Simulation summary

Q: What does DFT-PBEsol give for MgIr2Sn2 in P-3m1?
A: The density of states within about 0.2 eV of the Fermi energy is 0.403 states/eV per atom, the polycrystalline shear modulus in the Voigt-Reuss-Hill approximation is 57.10 GPa, the E_Hill is 150.7 GPa, the stiffness matrix element C11 is 198.5 GPa, the stiffness matrix element C12 is 99.19 GPa and the stiffness matrix element C13 is 95.38 GPa.

Q: What does DFT-r2SCAN give for Nb2CrFe in #225?
A: The density of states within about 0.2 eV of the Fermi energy is 0.491 states/eV per atom.

Q: What does DFT-r2SCAN give for CaTlN in #129?
A: The density of states within about 0.2 eV of the Fermi energy is 0.137 states/eV per atom, the polycrystalline shear modulus in the Voigt-Reuss-Hill approximation is 38.93 GPa, the E_Hill is 97.21 GPa, the stiffness matrix element C11 is 118.6 GPa, the stiffness matrix element C12 is 31.33 GPa and the stiffness matrix element C13 is 42.03 GPa.

Q: What does optB86b-vdW give for Ta2NbMo5 in C2/m?
A: The density of states within about 0.2 eV of the Fermi energy is 0.509 states/eV per atom.

Task: estimate the rev-vdW-DF2 result for W3Sn in #223.
Answer: density of states within about 0.2 eV of the Fermi energy 0.502 states/eV per atom

Q: What does r²SCAN+D3(BJ) give for YbOCl in R-3m (at 4 GPa)?
A: The density of states within about 0.2 eV of the Fermi energy is 3.142 states/eV per atom.

Task: estimate the DFT-PBEsol result for AlTiPt6 in #123 (with the lattice vectors of MgTiPt6).
Answer: density of states within about 0.2 eV of the Fermi energy 0.505 states/eV per atom

Task: estimate the BLYP result for V2SbS in R3m.
Answer: density of states within about 0.2 eV of the Fermi energy 1.185 states/eV per atom and average Fermi velocity 2.325 10⁵ m/s

Q: What does DFT-PBEsol give for Ti6AgAl in #187 (remark: doubtful: the average over energy may be far from the value at the Fermi level itself, and can even change the other way)?
A: The density of states within about 0.2 eV of the Fermi energy is 1.430 states/eV per atom.

Task: estimate the WC result for NiAu3 in #123.
Answer: density of states within about 0.2 eV of the Fermi energy 0.624 states/eV per atom and average Fermi velocity 4.286 10⁵ m/s

Q: What does LAK give for HfZrRu2Sb2 in #115 (uniaxial strain ε = +1.2% along [110])?
A: The density of states within about 0.2 eV of the Fermi energy is 1.281 states/eV per atom, the strain-induced change in total energy is 1.370 meV per atom and the axial stress under uniaxial loading (tensile positive) is 1.724 GPa.

Q: What does revTPSS give for MgLu2C2 in P-3m1?
A: The density of states within about 0.2 eV of the Fermi energy is 0.048 states/eV per atom.

Q: What does rMS-RPBEl give for LaInN in #129 (remark: doubtful)?
A: The density of states within about 0.2 eV of the Fermi energy is 0.715 states/eV per atom.

Q: What does mBEEF give for HfCuIn in #186?
A: The density of states within about 0.2 eV of the Fermi energy is 0.239 states/eV per atom.

Q: What does vdW-DF-cx give for LaAu2Zn2 in #139 (uniaxial strain ε = +1.5% along [001])?
A: The density of states within about 0.2 eV of the Fermi energy is 0.544 states/eV per atom.

Q: What does DFT-PBEsol give for Zr3Ir2AgAl3 in #189?
A: The density of states within about 0.2 eV of the Fermi energy is 0.295 states/eV per atom, the polycrystalline shear modulus in the Voigt-Reuss-Hill approximation is 67.74 GPa, the E_Hill is 177.9 GPa, the stiffness matrix element C11 is 257.1 GPa, the stiffness matrix element C12 is 99.50 GPa and the stiffness matrix element C13 is 136.7 GPa.